Calculated properties

DFT (PBEsol) gives La2TiO5 (Pnma) (+2.4% uniaxial strain along [100]) a ΔE vs. the undeformed cell of 3.180 meV per atom and a tension-positive uniaxial stress of 2.899 GPa.
DFT (PBEsol) gives InGa2Al3P6 (Cm) a calculated smallest direct gap of 1.604 eV.
DFT (PBE) predicts that ordered Mg0.5Zn0.5WO4 (P2, No. 3) has a cell parameter a of 4.734 angstrom, a lattice constant b of 5.775 angstrom, a lattice constant c of 4.968 angstrom, a theoretical density of 7.156 g cm⁻³, a nearest-neighbor distance averaged over all atoms of 1.885 angstrom and an interaxial angle β in the conventional cell of 90.64 degrees.
DFT (PBEsol) gives Co6Pd (C2/m, No. 12) a calculated VBM–CBM gap of 0.00 eV.